tetragonal rutile SnO2, Co_i defect by DD-RSH-CAM (remark: this charge state isn't settled) => distance from the Co atom to its nearest neighbour, O (charge +3) 1.82 Å, distance from the Co atom to its nearest neighbour, O (charge +2) 1.91 Å
tetragonal PbTiO3 in P4mm, Co_Pb defect by DD-RSH-CAM => distance from the Co atom to its nearest neighbour, O (charge +1) 1.82 Å, displacement of the Co atom from the lattice site (charge +1) 1.26 Å, distance from the Co atom to its nearest neighbour, O (charge 0) 2.02 Å, displacement of the Co atom from the lattice site (charge 0) 0.85 Å, distance from the Co atom to its nearest neighbour, O (charge -1) 2.01 Å, displacement of the Co atom from the lattice site (charge -1) 0.87 Å
ZrO2 in P4_2/nmc, Co_i defect by DD-RSH-CAM => distance from the Co atom to its nearest neighbour, O (charge +7) 1.74 Å, distance from the Co atom to its nearest neighbour, O (charge +6) 1.79 Å, distance from the Co atom to its nearest neighbour, O (charge +5) 1.83 Å, distance from the Co atom to its nearest neighbour, O (charge +3) 1.86 Å, distance from the Co atom to its nearest neighbour, O (charge +2) 2.00 Å, distance from the Co atom to its nearest neighbour, O (charge +1) 2.07 Å
ordered Hf0.5Zr0.5O2 in Cmmm, Co_Zr defect by r²SCAN => distance from the Co atom to its nearest neighbour, O (charge -3) 2.14 Å, displacement of the Co atom from the lattice site (charge -3) 0.00 Å